Calculated properties

crystal & system & method & remark & result \\
\hline
free-standing Hf$_{0.5}$Zr$_{0.5}$O$_2$ slab (parent phase: antipolar orthorhombic Pbca, orientation: (100), cation layers: 6) & -1.5% equibiaxial strain, adsorbate-free, plane-by-plane Hf/Zr alternation, hkl relative to a 10.0 × 5.2 × 5.1 Å cell & r2SCAN+rVV10 & not checked against measurements & specific surface energy (mean of both faces, relative to the equally strained crystal) 2.33 J m⁻²; energy difference ΔE relative to the undeformed monoclinic (P21/c) bulk crystal 665.7 meV per cation; energy of the corresponding bulk at the same strain with respect to unstrained monoclinic (P21/c) bulk 42.5 meV per cation; vacuum-level difference ΔE$_{vac}$ between the two sides (absolute value) 0.33 eV \\
free-standing (100) slab of monoclinic (P21/c) ZrO$_2$ with 6 cation layers & H$_2$O adsorbed on both faces, 4 per 28 Å² on each & LDA on r2SCAN+rVV10 geometries & the same calculation in r2SCAN+rVV10 missed its lab check & specific surface energy (mean of both faces, relative to the crystal and free H2O at 0 K) -1.65 J m⁻²; reaction energy per H$_2$O taken up by the bare film (negative if exothermic) -1.498 eV \\
a free-standing (100) film of 6 cation layers cut from antipolar orthorhombic (Pbca) HfO2 & indexed on a 10.0 × 5.2 × 5.0 Å cell, in-plane lattice relaxed, with areas as cut, bare & one-shot HSE06 on r2SCAN+rVV10 orbitals and geometries & not checked against measurements & specific surface energy (mean of both faces) 1.94 J m⁻²; energy with respect to the bulk monoclinic (P21/c) phase 587.1 meV per cation; relative energy of the parent bulk polymorph, referenced to bulk monoclinic P21/c 56.9 meV per cation \\